Task: estimate the ωB97M-V//ωB97X-D3(BJ) result for the gas-phase ion-pair formation e⁻ + TiCl3(StBu) → TiCl3⁻ + StBu⁺ (rearranged) + e⁻ (remark: not checked against measurements; far from the other functionals).
Answer: Eth (thermochemical, 0 K) 6.62 eV

Task: estimate the PBE0-D3(BJ)//ωB97X-D3(BJ) result for e + SnH2 → H + SnH+ + 2e (dissociative ionization, gas phase) (remark: not checked against measurements).
Answer: Eth (thermochemical, 0 K) 9.85 eV

Q: What does ωB97M-V//ωB97X-D3(BJ) give for the gas-phase dissociative electron attachment e⁻ + GeCl3(acac) → GeCl3⁻ + acac (acac: acetylacetonato) (remark: not checked against measurements)?
A: The Eth (thermochemical, 0 K) is -0.90 eV.

Q: What does r2SCAN-D4//ωB97X-D3(BJ) give for the dissociative ionization channel Ga(allyl)(g) + e⁻ → Ga⁺(g) + allyl(g) + 2 e⁻ (remark: not checked against measurements)?
A: The Eth (thermochemical, 0 K) is 8.35 eV.

Q: What does PBE0-D3(BJ)//ωB97X-D3(BJ) give for the gas-phase dissociative electron attachment e⁻ + GeH3(tBu) → GeH3⁻ + tBu (remark: not checked against measurements)?
A: The Eth (thermochemical, 0 K) is 1.21 eV.

Task: estimate the r2SCAN-D4//ωB97X-D3(BJ) result for F⁺ fragment ion production via e⁻ + C2HF → C2H + F⁺ + 2e⁻ in the gas phase (parent molecule: fluoroacetylene).
Answer: Eth (thermochemical, 0 K) 23.07 eV

Q: What does PBE0-D3(BJ)//ωB97X-D3(BJ) give for the gas-phase dissociative ionization e⁻ + InH2Ph → InHPh + H⁺ + 2 e⁻ (remark: not checked against measurements)?
A: The Eth (thermochemical, 0 K) is 16.56 eV.

Q: What does B2GP-PLYP-D3(BJ)//ωB97X-D3(BJ) give for Br⁺ fragment ion production via e⁻ + RhBr(CO)3 → Rh(CO)3 + Br⁺ + 2e⁻ in the gas phase (remark: not checked against measurements)?
A: The Eth (thermochemical, 0 K) is 14.85 eV.

Q: What does r2SCAN-D4//ωB97X-D3(BJ) give for e + IrH(CO)4 → H + Ir(CO)4+ + 2e (dissociative ionization, gas phase) (remark: not checked against measurements)?
A: The Eth (thermochemical, 0 K) is 10.23 eV.

Q: What does PBE0-D3(BJ)//ωB97X-D3(BJ) give for the gas-phase dissociative electron attachment e⁻ + TeMe(SH) → Te(SH)⁻ + CH3 (remark: not checked against measurements)?
A: The Eth (thermochemical, 0 K) is 0.20 eV.

Task: estimate the ωB97M-V//ωB97X-D3(BJ) result for the gas-phase dissociative electron attachment e⁻ + Si(tBu)F2 → SiF2 + tBu⁻ (remark: not checked against measurements).
Answer: Eth (thermochemical, 0 K) 1.37 eV

Q: What does B2GP-PLYP-D3(BJ)//ωB97X-D3(BJ) give for the gas-phase ion-pair formation e⁻ + Bi(OtBu) → Bi⁻ + OtBu⁺ (rearranged) + e⁻ (remark: not checked against measurements)?
A: The Eth (thermochemical, 0 K) is 7.17 eV.